Simulation summary

BaMg17Zn18Se18S18 (P3m1, No. 156) | r2SCANh | computed band gap with spin-orbit coupling: 3.00 eV | density: 3.71 g/cm³ | energy above competing phases: 45 meV/atom